ordered In$_{0.6}$Al$_{0.2}$Ga$_{0.2}$N (Cm, No. 8) | vdW-DF-C09 | energy of mixing from In3Ga2N5 and In3Al2N5 in the Cm structure 0.785 meV/atom